First-principles data

DFT-r2SCAN run on orthorhombic Sb3 Ta1 Zr5 (space group Immm, No. 71) finished: compression modulus = 123 GPa
DFT-r2SCAN run on monoclinic As4 Cd1 Mg1 (space group Pc, No. 7) finished: enthalpy of formation = -0.27 eV per atom